First-principles data

Crystal, Case, Functional, Electronic DOS in a window of about ±0.2 eV centered on the Fermi energy [states/eV per atom]
hexagonal CoS(10-10) surface, 8.6 Å thick layer, r2SCAN+rVV10, 0.822